DFT results

Task: estimate the HSE06+D3(BJ) result for AgGeSeS2 [C2/m] (+1.5% biaxial strain in the (001) plane).
Answer: theoretical bandgap 0.0 eV

Q: What does r2SCAN50 give for tetragonal LiAgZnGeTe4 [I-4]?
A: The theoretical bandgap is 3.0 eV.